DFT results

At the PBEsol on HSE06 geometries level, a lanthanum–oxygen defect pair (La_Al–O_i) in corundum (Al2O3) (charge +1, spin 1/2, about C1 symmetry, nucleus: La with 11 O at 2.12 to 3.04 Å, part of the defect, 2.56 Å from the atom with the most spin) (remark: the isotropic part lacks core polarization) shows an isotropic part of the ¹³⁹La hyperfine tensor of -16.4 MHz and a b(¹³⁹La) (A∥ = a_iso + 2b) of -2.29 MHz. At the r²SCAN on HSE06 geometries level, a germanium–yttrium defect pair (Ge_La–Y_La) in hexagonal La2O3 (charge 0, spin 1/2, about Cs symmetry, nucleus: La with 7 O at 2.37 to 2.83 Å, 3.87 Å from the atom with the most spin, mean of 2 alike) (remark: this charge is never the stable one; the isotropic part lacks core polarization) shows an isotropic part of the ¹³⁹La hyperfine tensor of 7.04 MHz and a b(¹³⁹La) (A∥ = a_iso + 2b) of 1.26 MHz.